Compound  Case  Theory  Remark  Result
clean a-HfO<sub>2</sub> surface  reaction Ru(tmm)(CO)3 → RuC7H6O3* (in which its C bonds to the surface's O; Ru(tmm)(CO)3 = tricarbonyl(trimethylenemethane)ruthenium), 1.19 nm² cell  rev-vdW-DF2//r2SCAN+rVV10  not checked against measurements; one patch of a glass that a learned potential made  reaction energy (from the separated reactants to the adsorbed products) -1.08 eV
Cu (111), bare  reaction C3H7O* → C3H7* + O* at a full inhibitor layer of isopropanol (bound by iPrOH → C3H7O* + ½ H2; 3.4 per nm²), 1.48 nm² cell  optB88-vdW//r2SCAN+rVV10  r2SCAN+rVV10 missed its lab check on layers' densities and losses; the products may lie far above their lowest places  reaction energy (to the adsorbed products) 1.42 eV